CdSi2O5 (Pbam) was studied in DFT (r2SCAN), where its shear modulus G equals 110 GPa and its modulus of elasticity in tension equals 284 GPa.
Ag10Si4O13 (P-1) was studied in r2SCAN+D4, where its shear modulus G equals 16 GPa and its modulus of elasticity in tension equals 45 GPa.